{"compound": "CsSSeTi", "space_group": "#25", "method": "optB88-vdW", "density of states within about 0.2 eV of the Fermi level [states/eV per atom]": 0.686, "mean Fermi velocity [10⁵ m/s]": 1.411, "spin polarisation near the Fermi level [%]": 79.20, "largest spin moment on one atom [μB]": 0.864}
{"compound": "HfSe2", "system": "ultrathin sheet, cell parameters taken from TiSe2", "method": "WC", "density of states within about 0.2 eV of the Fermi level [states/eV per atom]": 0.218}
{"compound": "ordered In0.5Al0.5Sb", "space_group": "#156", "system": "-1% strain applied along the [11-20] axis", "method": "hybrid DFT (HSE06)", "calculated band gap [eV]": 0.90}
{"compound": "ordered AlSe0.5S0.5", "space_group": "#11", "method": "GW (G0W0 from PBE)", "calculated band gap [eV]": 2.45}
{"compound": "O2Ru", "space_group": "#136", "method": "GFN1-xTB (tight binding)", "lowest optical phonon at the zone centre (negative if imaginary) [cm⁻¹]": 155.9}
{"compound": "AlO6Y3", "space_group": "#146", "method": "DFT (PBEsol)", "formation energy [eV per atom]": -3.43}
{"compound": "LaLuO3", "space_group": "#156", "system": "(0001)-plane biaxial strain: -1.6%", "observed": "unstrained LaLuO3 (perovskite, Pnma): optical gap 5.6 eV", "method": "GW (G0W0 from PBE)", "remark": "doubtful: the result may have an error that comes from the set-up or the analysis", "calculated band gap [eV]": 4.82}
{"compound": "Se2Ta", "system": "ultrathin sheet, +1.5% uniaxial strain along the shortest lattice vector", "method": "PET-MAD-S 1.6 (machine-learned potential)", "energy relative to the unstrained cell [meV/atom]": 1.460, "uniaxial stress, positive in tension [N/m]": 0.944}